Calculated properties

r2SCAN meta-GGA predicts that tin replacing germanium in SiGe (space group Iba2, #45) (1 of 16 replaced) (remark: doubtful: it includes the strain energy of another functional's geometry) has a substitution energy E_sub of 0.3 eV.
DFT-LDA predicts that zirconium replacing yttrium in YRu3B2 (space group Cmmm, #65) (1-in-6 doping, with -1.6% equibiaxial strain parallel to (10-10)) has a substitution energy E_sub of 0.0 eV.
PBE+D3(BJ) gives tungsten replacing molybdenum in 2H-MoS2 (1-in-8 doping, with +0.75% equibiaxial strain parallel to (0001)) a substitution energy E_sub of 0.1 eV.
PBEsol+D3 gives indium replacing cadmium in CdO (space group F-43m, #216) (1 of 16 replaced) (remark: doubtful: it includes the strain energy of another functional's geometry) a substitution energy E_sub of -1.7 eV.
DFT-LDA predicts that indium replacing tin (site 1 of 2) in SnPtS4 (space group P3m1, #156) (1 of 6 replaced) (remark: doubtful: it includes the strain energy of another functional's geometry) has a substitution energy E_sub of 0.4 eV.
MACE-MPA-0 (machine-learned potential) gives tin replacing tantalum in Cu2AgTaSe4 (space group P-42m, #111) (1 of 4 replaced) a substitution energy E_sub of 3.0 eV.
MACE-MPA-0 (machine-learned potential) gives lanthanum replacing thorium (8-fold site) in Th5Bi3 (space group P63/mcm, #193) (1 of 20 replaced) a substitution energy E_sub of -0.3 eV.
MACE-MPA-0 (machine-learned potential) predicts that phosphorus replacing sulfur (site 2 of 4) in TiMoS4 (space group R3m, #160) (1 of 16 replaced) (remark: doubtful: it includes the strain energy of another functional's geometry) has a substitution energy E_sub of 1.8 eV.
MACE-MPA-0 (machine-learned potential) gives zinc replacing aluminum (site 3 of 4) in GaAl2N3 (space group P3m1, #156) (1 of 16 replaced) a substitution energy E_sub of 3.3 eV.
r2SCAN meta-GGA gives cadmium replacing gallium (site 2 of 2) in Ga2AlAs3 (space group P63mc, #186) (1 of 12 replaced) a substitution energy E_sub of 1.2 eV.
PET-MAD-S 1.6 (machine-learned potential) predicts that mercury replacing gallium (site 3 of 5) in Ga5AlP4As2 (space group P3m1, #156) (1 of 15 replaced) has a substitution energy E_sub of 1.1 eV.
WC gives titanium replacing hafnium in BaHfAl4 (space group F-43m, #216) (1 of 4 replaced) (remark: doubtful: it includes the strain energy of another functional's geometry) a substitution energy E_sub of 0.2 eV.